BiIrLa3O (space group P2_1/m, No. 11)
functional: r2SCAN+rVV10
elastic constant C44: 28.0 GPa
elastic constant C55: 19.7 GPa
elastic constant C66: 33.4 GPa
elastic constant C15: 0.2 GPa
elastic constant C25: 0.3 GPa
elastic constant C35: -3.9 GPa

RuMo3Nb4 (space group Pmmm, No. 47)
functional: DFT (r2SCAN)
elastic constant C44: 139 GPa
elastic constant C55: 66.8 GPa
elastic constant C66: 76.5 GPa